First-principles data

With DFT-HSE06, we obtain for PbGeSi16C2 in Cm (remark: doubtful: it includes the strain energy of another functional's geometry) a ΔE_mix vs. R3m GeSi8C and R3m PbSi8C of 1.259 meV/atom.